First-principles data

Within HSE06, a complex of a vacancy on the O sublattice and a vacancy on the Zr sublattice in ZrHfO4 [No. 7] (O position, neighbour shell 2 Hf + 2 Zr averaging 2.19 Å, spin moment 0 μB at q = +2, 1 μB at q = +1, metastable at q = +1) is found to have a transition level above valence band (+2/+1) of 1.44 eV and a transition level below conduction band (+2/+1) of 4.18 eV.

Within r2SCAN+rVV10 on r2SCAN geometries, an Mo atom dissolved interstitially in amorphous As2Se3 (mean of per-cell minimum-energy sites) (remark: not checked against measurements; a learned potential made the glass; the guest binds to a flaw of the glass in some cells; inside a band) is found to have a transition level above valence band (+5/+4) of -0.53 eV and a transition level above valence band (+4/+2) of -0.34 eV.

Within PBEsol on r2SCAN geometries, an added Mo atom in a-SiN:H (H content 20 at.%) (mean of per-cell minimum-energy sites) (remark: not checked against measurements; the glass is a bond-switching model; this method may prefer other sites; the guest binds to a flaw of the glass in some cells) is found to have a transition level above valence band (+3/+2) of 0.07 eV.

A C interstitial in Al4Sb3As [No. 215] (ordered alloy) was studied in HSE06 (remark: a lower state may be missing; spin-orbit coupling matters here, and is left out; this method missed its lab check), where its transition level above valence band (+1/0) equals 0.28 eV, its transition level below conduction band (+1/0) equals 1.14 eV, its transition level above valence band (0/-1) equals 0.85 eV, its transition level below conduction band (0/-1) equals 0.57 eV, its transition level above valence band (-1/-2) equals 1.12 eV and its transition level below conduction band (-1/-2) equals 0.31 eV.

Bi on In's site in InAl3As4 [P-43m] (an ordered alloy) was studied in HSE06 (remark: spin-orbit coupling matters here, and is left out), where its transition level above valence band (+2/+1) equals 0.54 eV, its transition level below conduction band (+2/+1) equals 1.61 eV, its transition level above valence band (+1/0) equals 1.03 eV and its transition level below conduction band (+1/0) equals 1.12 eV.

A vacancy on the P sublattice in GaP (net spin moment: 1 μB for charge +2, 0 μB for charge +1) was studied in HSE06 (remark: one charge is never the lowest (negative U)), where its transition level above valence band (+2/+1) equals 0.08 eV and its transition level below conduction band (+2/+1) equals 2.17 eV.

Within HSE06, a complex of a Mg-on-In substitution and a vacancy on the O sublattice in c-In2O3 (In site with 6 O ligands, mean bond length 2.19 Å, net spin moment 1 μB when the charge is +2 and 0 μB when it is +1, metastable geometry at charge +1) (remark: the host itself traps this carrier about as well) is found to have a transition level above valence band (+2/+1) of 0.19 eV and a transition level below conduction band (+2/+1) of 2.41 eV.

A Bi-on-Cd substitution in CdTe was studied in DD-RSH-CAM (remark: spin-orbit coupling matters here, and is left out), where its transition level above valence band (+1/0) equals 1.68 eV and its transition level below conduction band (+1/0) equals 0.28 eV. Measurements on CdTe (F-43m) find a defect level above the valence band of 0.71 eV (single crystal, for Bi, donor, Bi on Cd site).

A Fe-on-Al substitution in rhombohedral perovskite AlLaO3 (net spin moment: 3 μB for charge +2, 2 μB for charge +1) was studied in DD-r2SCAN (remark: the spin is unsure; a lower electronic state was found), where its transition level above valence band (+2/+1) equals 1.29 eV and its transition level below conduction band (+2/+1) equals 4.96 eV.

An Ir-on-Ta substitution in Aurivillius-phase Ta2Bi2SrO9 [No. 36] was studied in HSE06 (remark: spin-orbit coupling matters here, and is left out; less sure for a partly filled d or f shell; the carriers may be the host's own; a charge may not be stable; the host's gap is unsure), where its transition level above valence band (+4/+1) equals 0.61 eV and its transition level below conduction band (+4/+1) equals 3.15 eV.

Mg on Si's site next to interstitial C in 4H-SiC [P63mc] (on the quasi-cubic site of Si, net spin 1 μB at charge -1 and 0 μB at charge -2) was studied in HISS (remark: this method missed its lab check), where its transition level above valence band (-1/-2) equals 2.86 eV and its transition level below conduction band (-1/-2) equals 0.82 eV.

Within r2SCAN, a complex of a substitutional Ga impurity and a substitutional S impurity in Si (most stable geometry for each charge state) is found to have a transition level above valence band (+1/0) of 0.62 eV, a pressure coefficient of the transition level's height above the valence band (+1/0) of -6 meV/GPa and a pressure coefficient of the transition level's depth below the conduction band (+1/0) of -12 meV/GPa.

A Sb-on-La substitution in cubic La2O3 [No. 206] (Wyckoff 8a site, 6-fold coordinated by O, mean neighbour distance 2.45 Å) was studied in DD-RSH-CAM (remark: r2SCAN misplaces the host's 4f levels; the host's gap may be too wide), where its transition level above valence band (+2/0) equals 3.67 eV, its transition level below conduction band (+2/0) equals 2.55 eV, its transition level above valence band (0/-2) equals 4.94 eV and its transition level below conduction band (0/-2) equals 1.28 eV.

A vacancy of Ge in rutile GeO2 [P42/mnm] (net spin 1 μB at charge -3 and 0 μB at charge -4) was studied in HSE06, where its transition level above valence band (-3/-4) equals 2.03 eV and its transition level below conduction band (-3/-4) equals 1.74 eV.

Within r2SCAN, a complex of an Ag-on-Zn substitution and a H interstitial in ZnO (most stable geometry for each charge state) (remark: one charge would lose its carrier to a band; not checked against measurements) is found to have a transition level above valence band (+1/0) of -0.03 eV, a pressure coefficient of the transition level's height above the valence band (+1/0) of -6 meV/GPa and a pressure coefficient of the transition level's depth below the conduction band (+1/0) of 16 meV/GPa.

Li on Ga's site next to S on N's site in wurtzite GaN [P63mc] (net spin 1 μB at charge 0 and 0 μB at charge -1) was studied in HSE06, where its transition level above valence band (0/-1) equals 0.79 eV and its transition level below conduction band (0/-1) equals 2.42 eV.

Within HSE06, a substitutional Na impurity in C [No. 227] (μ_tot(q = +1) = 0 μB, μ_tot(q = 0) = 1 μB, q = 0 in a metastable atomic configuration) (remark: the spin is unsure; may be a broken-symmetry spin state) is found to have a transition level above valence band (+1/0) of 1.68 eV and a transition level below conduction band (+1/0) of 3.62 eV.

Within HSE06, an Ag interstitial in alpha-Al2O3 [No. 167] (net spin moment: 2 μB for charge +3, 1 μB for charge +2) (remark: the same atoms are lower as another defect) is found to have a transition level above valence band (+3/+2) of 1.03 eV and a transition level below conduction band (+3/+2) of 7.08 eV.

A Ba-on-Bi substitution in paraguanajuatite (Bi2Se3) was studied in HSE06 (remark: spin-orbit coupling matters here, and is left out; a charge may not be stable; this method missed its lab check), where its transition level above valence band (+1/-1) equals 0.08 eV and its transition level below conduction band (+1/-1) equals 0.76 eV.

An Ir-on-Ga substitution in CuAu-I AlGaAs2 (ordered alloy) was studied in HSE06 (remark: spin-orbit coupling matters here, and is left out; less sure for a partly filled d or f shell), where its transition level above valence band (+1/0) equals 0.62 eV, its transition level below conduction band (+1/0) equals 1.22 eV, its transition level above valence band (0/-1) equals 1.00 eV and its transition level below conduction band (0/-1) equals 0.84 eV.

Within r2SCAN, a complex of a C-on-N substitution and a C-on-N substitution in BN [No. 216] (most stable geometry for each charge state) (remark: one charge would lose its carrier to a band; not checked against measurements) is found to have a transition level above valence band (+1/0) of -0.21 eV, a pressure coefficient of the transition level's height above the valence band (+1/0) of -3 meV/GPa and a pressure coefficient of the transition level's depth below the conduction band (+1/0) of 6 meV/GPa.

A complex of a Si-on-In substitution and a vacancy on the P sublattice in InP (most stable geometry for each charge state) was studied in HSE06 (remark: the pair may not be bound), where its transition level above valence band (+2/+1) equals 0.67 eV, its pressure coefficient of the transition level's height above the valence band (+2/+1) equals -123 meV/GPa and its pressure coefficient of the transition level's depth below the conduction band (+2/+1) equals 211 meV/GPa.

A Ca-on-Al substitution in luzonite AlGa3As4 [No. 215] (ordered alloy) was studied in DD-RSH-CAM (remark: not converged with the cell's size; this method missed its lab check), where its transition level above valence band (0/-1) equals 0.27 eV and its transition level below conduction band (0/-1) equals 1.62 eV.

Au on Al's site in wurtzite AlN [P63mc] (net spin 1 μB at charge -1 and 0 μB at charge -2) was studied in DD-r2SCAN, where its transition level above valence band (-1/-2) equals 3.25 eV and its transition level below conduction band (-1/-2) equals 3.40 eV.

Within r2SCAN with HSE06 band edges, a Ce-on-Mg substitution in Al2MgO4 spinel (remark: less sure for a partly filled d or f shell; the host's gap may be too narrow; not checked against measurements) is found to have a transition level above valence band (+2/+1) of 2.95 eV, a transition level below conduction band (+2/+1) of 4.24 eV, a transition level above valence band (+1/0) of 6.64 eV and a transition level below conduction band (+1/0) of 0.54 eV.

Within HSE06, a Ba-on-As substitution in alpha-As2Te3 [No. 12] (Wyckoff position 4i, 3-fold coordinated by Te, average bond length 2.67 Å) (remark: a lower state may be missing; a charge may not be stable; not converged with the cell's size; spin-orbit coupling matters here, and is left out; this method missed its lab check) is found to have a transition level above valence band (+1/-1) of 0.06 eV and a transition level below conduction band (+1/-1) of 0.67 eV.

Within DD-PBE0 on r2SCAN geometries, an interstitial Rh atom in hydrogenated amorphous carbon (a-C:H) containing 36 at.% H (mean of per-cell minimum-energy sites) (remark: not checked against measurements; the glass is a bond-switching model) is found to have a transition level above valence band (+1/0) of 0.71 eV and a transition level above valence band (0/-1) of 2.86 eV.

freestanding 1T-ZrS2 monolayer with one N adatom was studied in HSE06 (remark: the same atoms are lower as another defect; such values missed their lab check), where its transition level above valence band (+1/0) equals 0.89 eV, its transition level below conduction band (+1/0) equals 1.17 eV, its transition level relative to the vacuum level (+1/0) equals -6.22 eV, its transition level above valence band (0/-1) equals 1.54 eV, its transition level below conduction band (0/-1) equals 0.51 eV and its transition level relative to the vacuum level (0/-1) equals -5.57 eV.

An Al-on-Si substitution in hafnon (HfSiO4) was studied in DD-RSH-CAM (remark: the carriers may be the host's own; a charge may not be stable; this method missed its lab check), where its transition level above valence band (+1/0) equals 1.44 eV and its transition level below conduction band (+1/0) equals 7.45 eV.

Within DD-r2SCAN, Si on As's site next to a vacancy of As in zinc-blende GaAs [F-43m] (net spin 1 μB at charge +1 and 0 μB at charge 0) (remark: one charge is never the lowest (negative U)) is found to have a transition level above valence band (+1/0) of 0.15 eV and a transition level below conduction band (+1/0) of 1.20 eV.

A complex of an Al-on-Ga substitution and a vacancy on the O sublattice in monoclinic Ga2O3 (mean bond lengths 1.91 Å to the 3 Ga neighbours of the O site and 2.00 Å to the 6 O neighbours of the Ga site, net magnetization 1 μB at charge +1 and 0 μB at charge 0, metastable configuration of charge 0) was studied in HISS (remark: one charge is never the lowest (negative U); the pair isn't bound at some charges; this method missed its lab check), where its transition level above valence band (+1/0) equals 3.54 eV and its transition level below conduction band (+1/0) equals 1.85 eV.

A Mo-on-Ge substitution in Ge4SeS3 [No. 2] (chemically ordered alloy, 2i site, 3 S neighbors, mean bond length 2.44 Å) was studied in r2SCAN+rVV10 with HSE06 band edges (remark: less sure for a partly filled d or f shell), where its transition level above valence band (+1/0) equals 0.71 eV and its transition level below conduction band (+1/0) equals 0.90 eV.